Task: estimate the r2SCAN result for an In atom (bonded to 4 O and 1 H; to 5 O without the defect; 2.08 Å from the defect) at an O vacancy holding one H (charge -1; as H on metal; the missing O was bonded to 3 In; nearest metals In at 2.1 Å, In at 2.1 Å, In at 3.1 Å, In at 3.6 Å and Ga at 3.7 Å) in amorphous In-Ga-Zn-O (In:Ga:Zn = 10:1:1) (remark: such values missed their lab check, which had only other elements; a learned potential made the glass; it may ionize in a larger cell; metals trap two of the electrons, and in HSE06 such forms are almost never as stable as charge +1; includes a lasting rearrangement of the glass).
Answer: quadrupole coupling C_Q of ¹¹⁵In -253 MHz and field-gradient asymmetry η 0.39